Cd3Se2Te (Imm2); r2SCAN meta-GGA (remark: doubtful); average high-frequency dielectric constant: 6.961; n_avg (long-wavelength limit, mean over directions): 2.638
CsKAuSb (No. 11); DFT (PBEsol) (remark: doubtful); average high-frequency dielectric constant: 7.761; n_avg (long-wavelength limit, mean over directions): 2.786
CsRb₃AuBr₃ (No. 38); DFT (PBEsol); average high-frequency dielectric constant: 2.887; n_avg (long-wavelength limit, mean over directions): 1.699
CuAgAl2S2Se2 (P1); DFT (PBEsol) (remark: doubtful); average high-frequency dielectric constant: 7.270; n_avg (long-wavelength limit, mean over directions): 2.696
Sr2AlAsO6 (Fm-3m); HLE16; average high-frequency dielectric constant: 3.785; n_avg (long-wavelength limit, mean over directions): 1.946; signed birefringence (nε − nω): 0.000
Cd₂Pb₂S₃Te (No. 160); DFT (PBEsol) (remark: doubtful); average high-frequency dielectric constant: 7.650; n_avg (long-wavelength limit, mean over directions): 2.766
Sr₂GeSe₄ (No. 11); r2SCAN meta-GGA; average high-frequency dielectric constant: 5.374; n_avg (long-wavelength limit, mean over directions): 2.318
TlGaCl₅F (No. 1); r2SCAN+D3(BJ)-ATM; average high-frequency dielectric constant: 4.421; n_avg (long-wavelength limit, mean over directions): 2.103